crystal  case  method  remark  d_min(Mg–O) [Å]  longest Mg–O bond [Å]  shortest Mg–F bond length to the adsorbate [Å]  max. Mg-F bond length (substrate-adsorbate) [Å]
bare MgO(100)  surface Mg atom (bonded to 4 O, and to 2 F of the adsorbate; level with the adsorbate-free surface's top heavy atom; one of 2 alike) beside reacted hexafluorobutadiene (split into C4F5 (on Mg and O) and F (on Mg)), coverage 0.71 per nm²  r²SCAN+rVV10  other products may be lower  2.01  2.14  2.11  2.24